DFT results

Task: estimate the HSE06 on r2SCAN geometries result for an O atom (bonded to 3 Ga; 3.24 Å from the defect) at interstitial H (charge -1; as a hydroxyl; nearest metals Ga at 2.6 Å, Ga at 2.6 Å, Ga at 2.8 Å, Ga at 2.8 Å and In at 3.0 Å) in indium gallium oxide (amorphous, 1 In per 5 Ga) (remark: such values missed their lab check; a learned potential made the glass; the structure isn't a minimum in HSE06; metals trap two of the electrons, and in HSE06 such forms are almost never as stable as charge +1; includes a lasting rearrangement of the glass; the sign means little, as η is near 1).
Answer: NQCC C_Q for ¹⁷O 4.02 MHz

Q: What does rev-vdW-DF2 give for an adlayer of Cp on Al-terminated NiAl(100) (1.0 nm² cell)?
A: The work function Φ at 1.0 nm⁻² is 3.96 eV, the mean net charge per adsorbate from Bader analysis, coverage 1.0 per nm² is -2.03 e, the work function Φ at 2.0 nm⁻² is 3.78 eV, the mean net charge per adsorbate from Bader analysis, coverage 2.0 per nm² is -2.04 e, the work function Φ at 3.0 nm⁻² is 3.68 eV and the mean net charge per adsorbate from Bader analysis, coverage 3.0 per nm² is -2.04 e.

Task: estimate the r2SCAN+rVV10 result for an unsupported slab model of β-Ga<sub>2</sub>O<sub>3</sub>(001) built from 6 cation layers of the C2/m crystal (2 O→NH substitutions per face per 37 Å² cell, 2×1, hkl relative to a 12.2 Å × 3.0 Å × 5.8 Å cell) (remark: not checked against measurements).
Answer: percent change in the distance between cation planes 1 and 2 with respect to the bulk (counting inward from each surface and averaging the two) 0.9 %, percent change in the distance between cation planes 2 and 3 with respect to the bulk (counting inward from each surface and averaging the two) -0.6 % and percent change in the distance between cation planes 3 and 4 with respect to the bulk (counting inward from each surface and averaging the two) -0.3 %

Q: What does ωB97M-V/SMD//B3LYP-D4 give for the aqueous cleavage of the Si-O bond of Si(OH)3-OB(OH)3⁻ (a cluster model of borosilicate glass) by F⁻ with NH4⁺ (3 additional explicit water molecules, 1 M preassociated etchant, associative pathway) (remark: this method missed its lab check)?
A: The electronic energy of the pre-reaction complex with respect to the separated reactants is -78.2 kJ/mol, the electronic energy of the first transition state (Si-F bond formation) relative to the separated reactants is -37.9 kJ/mol, the electronic energy of intermediate 1 (adduct) referenced to the infinitely separated reactants is -41.9 kJ/mol, the second-step (H transfer) transition-state electronic energy relative to the reactants at infinite separation is -33.5 kJ/mol, the electronic energy change on forming the second intermediate (an adduct) from the isolated reactants is -37.8 kJ/mol and the ΔE<sub>el</sub> of the Si–O bond-breaking transition state TS3 vs. separated reactants is -28.2 kJ/mol.